Simulation summary

formula & space group & system & method & result \\
\hline
Zn$_2$SnS$_4$ & I-42m, tetragonal & - & r²SCAN+rVV10 & ΔH$_f$ -0.73 eV/atom \\
full-Heusler YPd$_2$Sn & - & (110)-oriented surface & DFT-r2SCAN & workfunction 3.45 eV \\
ThInPo & P4/nmm, tetragonal & (001)-oriented surface & RPBE & ΔE$_{ads}$(CO) at the RPBE level -0.37 eV \\
CuSe3Br & Pmna & - & HSE06+D3 & ΔH$_f$ -0.19 eV/atom \\
lutetium oxychloride & R-3m, rhombohedral & - & DFT-HSE06 & calculated energy band gap 6.06 eV \\
ThFeC2 & Amm2 & - & DFT-r2SCAN & maximum on-site magnetic moment 1.43 μ_B; spontaneous magnetization 0.00 T; absolute spin polarisation at the Fermi level 0.0 %; energetic preference for ferromagnetism over the lowest-lying alternative ordering -108 meV per magnetic atom \\
Y$_2$NiIr & Fm-3m, cubic & - & DFT-r2SCAN & ΔH$_f$ -0.63 eV/atom \\
ZnTe with 36% MgTe, doped with 10^18.5 cm⁻³ P, grown at 830 °C with anion share 0.67 and 10^−1 bar of hydrogen, annealed at 450 °C & - & - & HSE (33% exact exchange) defect and phase energies in mass action & dopant chemical potential relative to saturation 0.192 eV \\